First-principles data

Task: estimate the r2SCAN+rVV10 result for HfSe2 (R-3m) (remark: without LO-TO splitting).
Answer: highest Γ-point phonon frequency 221 cm⁻¹

Q: What does HSE06 hybrid DFT give for Al3 Pt1 Ru2 (Cmmm, orthorhombic) (under 1.5 GPa pressure) (remark: without LO-TO splitting)?
A: The highest Γ-point phonon frequency is 359 cm⁻¹.

Q: What does r2SCAN meta-GGA give for austenite Mn2NiGa?
A: The net magnetization is 2.21 μB per atom.

Q: What does SevenNet-0 (machine-learned potential) give for MoNi3 (P63/mmc)?
A: The lowest q = 0 optical phonon frequency ν_opt (minus sign if imaginary) is 91.24 cm⁻¹.

Task: estimate the HSE06 hybrid DFT result for Cr2O3 (R-3c) (remark: not the ground state).
Answer: largest single-site spin moment (m_max) 2.920 μB
When it is measured, the ordered moment is 2.76 μB (for Cr, extrapolated to 0 K).

Q: What does DFT (PBEsol) give for Au3 Ga1 La2 (Pmm2, orthorhombic)?
A: The lowest q = 0 optical phonon frequency ν_opt (minus sign if imaginary) is 56.64 cm⁻¹.

Task: estimate the optB88-vdW result for Mg1 Sr1 Zn2 (R3m, rhombohedral) (remark: doubtful: it includes the strain energy of another functional's geometry).
Answer: E_f -0.19 eV per atom

Q: What does r2SCAN meta-GGA give for Mg2GeO4 (magnesium orthogermanate) (Imma, orthorhombic) (remark: doubtful)?
A: The hole eff. mass (directional harmonic avg.) is 3.235 m_e.

Task: estimate the SevenNet-0+D3(BJ) (machine-learned potential) result for ordered Al0.75In0.25OCl (Fmm2, orthorhombic).
Answer: polycrystalline shear modulus in the Voigt-Reuss-Hill approximation 26.55 GPa, VRH Young's modulus 65.16 GPa, highest phonon frequency at q = 0 for the cell used in the calculation 758.8 cm⁻¹, enthalpy of mixing ΔH_mix from the Pmmn end members InOCl and AlOCl 30.04 meV per atom and Hill-averaged Poisson ratio 0.227

Task: estimate the r2SCAN meta-GGA result for La1 Zn4 (I4/mmm, tetragonal) (at the lattice parameters of LaAu4).
Answer: mean NN distance 2.684 Å and mean distance between the zinc site and the 9 closest atoms 2.994 Å

Q: What does r2SCAN meta-GGA give for Cd1 O6 Pt1 Sn2 (Cmmm, orthorhombic) (under 3 GPa pressure)?
A: The unit-cell edge length a is 7.458 Å, the lattice parameter b is 10.30 Å, the cell length c is 3.226 Å, the ρ is 8.591 g/cm3, the mean NN distance is 2.056 Å and the shortest Sn–neighbor distance in the first coordination shell is 2.063 Å.

Q: What does MS-PBEl give for Al3 Rh1 Ru2 (P4/mmm, tetragonal)?
A: The average volume per atom is 13.3 Å3/atom.

Task: estimate the mTASK result for ordered AgAlSe0.5S1.5 (C2, monoclinic).
Answer: effective mass of electrons 0.27 m_e

Q: What does HSE06+D3(BJ) give for Br3 F1 H2 I3 Sc3 (Cm, monoclinic)?
A: The polycrystalline shear modulus in the Voigt-Reuss-Hill approximation is 20.42 GPa, the VRH Young's modulus is 51.75 GPa, the highest phonon frequency at q = 0 for the cell used in the calculation is 1044 cm⁻¹, the enthalpy of mixing ΔH_mix from the R3m end members ScHBrI and ScFBrI is 0.238 meV per atom and the Hill-averaged Poisson ratio is 0.267.

Q: What does r2SCAN meta-GGA give for Al5 As5 Ga1 Sb1 (P3m1, trigonal) (-1.5% isotropic strain within the (0001) plane) (remark: without LO-TO splitting)?
A: The highest Γ-point phonon frequency is 396 cm⁻¹.

Q: What does SevenNet-l3i5+D3(BJ) (machine-learned potential) give for As3 Sb1 Se2 Te4 (R3m, rhombohedral)?
A: The E_f is -0.07 eV per atom.